DFT results

wurtzite AlN (P63mc), Ti on Al's site next to Y on Al's site, charge -1, spin 1, about Cs symmetry, nucleus: Al with 4 N at 1.84 to 1.90 Å, 3.15 Å from the atom with the most spin, mean of 2 alike by DD-PBE0 on HSE06 geometries → quadrupole coupling eQVzz/h of ²⁷Al -3.81 MHz, net spin on the atom (in its Voronoi cell) 0.008 electrons